crystal & symmetry & theory & result \\
\hline
SrSbS2F & #129 & r2SCAN+rVV10 & gap slope with pressure -33.9 meV/GPa; theoretical gap slope with log volume 1.85 eV; theoretical least direct gap slope with log volume 1.85 eV; hydrostatic bulk modulus 54.6 GPa \\
Co8TaZrHf2 & #160 & r2SCAN & states at the Fermi level 0.64 per eV per atom \\
Pd3SrGe2 & #74 & r2SCAN & electrons per atom (filled shells, Pd 4d) 9.4; band centre from the Fermi level (filled shells, Pd 4d) -3.63 eV; electrons per atom (filled shells, Ge 4s) 1.4; band centre from the Fermi level (filled shells, Ge 4s) -9.45 eV; electrons per atom (filled shells, Ge 4p) 3.0; band centre from the Fermi level (filled shells, Ge 4p) -3.85 eV \\
SnMn2NiO6 & #1 & r2SCAN+U & electron mass (at 20° from the normal to the ab plane) 0.89 m_e; electron mass (at 10° from the normal to the ac plane) 1.2 m_e; electron mass (at 12° from a) 2.5 m_e \\
Ba2SrCa & Pmmm & r2SCAN & permittivity at 633 nm (ε1) -5.5; permittivity at 633 nm (ε2) 7.0 \\
In3AsS3 & #8 & r2SCAN+rVV10 & bulk modulus 32 GPa \\
SrFe2(PO4)2·2H2O & C2/m & r2SCAN+U & theoretical least direct gap 3.46 eV \\
AlNi2Si & #194 & r2SCAN & nearest neighbours (Ni–Si) 2.30 Å; nearest neighbours (Ni–Al) 2.52 Å \\